WC predicts that PtCrO2 in C2/m, #12 has a density of electronic states g(E) within roughly 0.4 eV on either side of the Fermi level of 0.190 states/eV per atom and a largest on-site spin moment of 2.454 μ_B. r²SCAN predicts that Ti3C2Ge MAX phase has a density of electronic states g(E) within roughly 0.4 eV on either side of the Fermi level of 0.298 states/eV per atom. vdW-DF-cx predicts that NbWTi2O8 in Immm, #71 (+4.5% uniaxial strain along [100], other dimensions held) has a density of electronic states g(E) within roughly 0.4 eV on either side of the Fermi level of 0.625 states/eV per atom, an energy relative to the unstrained structure of 25.78 meV atom⁻¹ and a uniaxial stress (tension positive) of 15.42 GPa. LDA predicts that TaTiN2 in Pmm2, #25 has a density of electronic states g(E) within roughly 0.4 eV on either side of the Fermi level of 0.572 states/eV per atom and a largest on-site spin moment of 0.000 μ_B. PBE gives SiNb2N3 in P-3m1, #164 (-3.6% biaxial strain in the (0001) plane) a density of electronic states g(E) within roughly 0.4 eV on either side of the Fermi level of 0.292 states/eV per atom, an energy relative to the unstrained structure of 56.80 meV atom⁻¹ and a half-trace of the in-plane stress tensor (compression negative) of -27.56 GPa. vdW-DF-C09 predicts that HfWTi2O8 in Pm, #6 (-0.5% biaxial strain in the (001) plane) (remark: doubtful) has a density of electronic states g(E) within roughly 0.4 eV on either side of the Fermi level of 0.404 states/eV per atom. PBE gives NbW2MoS8 in Pmm2, #25 (-1% biaxial strain in the (010) plane) a density of electronic states g(E) within roughly 0.4 eV on either side of the Fermi level of 0.231 states/eV per atom. PBEsol gives NbMo3N4 in P-3m1 a density of electronic states g(E) within roughly 0.4 eV on either side of the Fermi level of 0.450 states/eV per atom. GFN1-xTB (tight binding) gives NbSSe in P-6m2, #187 (-1.5% biaxial strain in the (0001) plane) a density of electronic states g(E) within roughly 0.4 eV on either side of the Fermi level of 1.047 states/eV per atom, an energy relative to the unstrained structure of 2.392 meV atom⁻¹ and a half-trace of the in-plane stress tensor (compression negative) of -1.770 GPa. WC gives CoNi3Si8 in Cmmm a density of electronic states g(E) within roughly 0.4 eV on either side of the Fermi level of 0.199 states/eV per atom. PBE gives Ta3NbS10 in P4mm, #99 (at 1 GPa) a density of electronic states g(E) within roughly 0.4 eV on either side of the Fermi level of 0.432 states/eV per atom. GFN1-xTB (tight binding) gives TaSi5C6 in P3m1 a density of electronic states g(E) within roughly 0.4 eV on either side of the Fermi level of 0.229 states/eV per atom, a Hill-averaged shear modulus GH of 101.5 GPa, an aggregate Young's modulus Y (VRH) of 258.0 GPa, an elastic constant C11 of 349.9 GPa, an elastic constant C12 of 122.6 GPa and an elastic constant C13 of 88.73 GPa.